Calculated properties

Q: What does rev-vdW-DF2 give for F adatom on F-precovered (19.6 per nm²), Si-terminated TaSi2(10-12) (in-plane cell area 1.53 nm²) (remark: the surface itself rearranges; the layer rearranges into a lower form than its reference; the layer has a lower arrangement that the search missed; may include a further rebuilding of the surface)?
A: The shortest bond from adsorbate F to surface Si is 1.60 Å.